{"formula": "tetragonal Al2BiSb", "sg": "#122", "case": "(1 1 0) surface plane, sites: 1", "xc": "the study of adsorption in the RPA (on RPBE's orbitals and r²SCAN's structures)", "adsorption energy of S in the RPA [eV]": -0.62}